With r2SCAN meta-GGA, we obtain for CdHg₂S₄Zn (Cm) (ε_[100] = -1.5%, uniaxial) a strain-induced change in total energy of 1.197 meV atom⁻¹ and a uniaxial stress (tension positive) of -1.051 GPa.
Calculations on GaIr₂Mg (P4/mmm) (under biaxial strain of +1.5% in the (100) plane) with r2SCAN meta-GGA yield a cell parameter along the c axis of 3.105 angstrom, a mass density of 13.88 g/cc, a mean NN distance of 2.627 angstrom, a shortest Mg–neighbor distance in the first coordination shell of 2.627 angstrom, a longest Mg bond length in the first coordination shell of 2.672 angstrom and an out-of-plane strain normal to (100) of -1.110 %.
With HSE06 hybrid DFT, we obtain for S₂SeZn₃ (Cc) a calculated E_gap of 3.08 eV.
With rVV10, we obtain for ClOSr (C2/m) a mean atomic volume of 20.7 Å3/atom.